First-principles data

formula; symmetry; method; result; experimental value
Al2 B1 Ga1 P4; Imm2, No. 44; r²SCAN; volume 18.4 Å³/atom; -
Au; I4/mmm; GGA-PBEsol; "density 18.78 g/cm³; mean distance to the nearest neighbour 2.848 Å; mean distance from the Au site to its 14 nearest neighbours 3.032 Å"; Au (Fm-3m): density 19.3 g/cm³ (pure)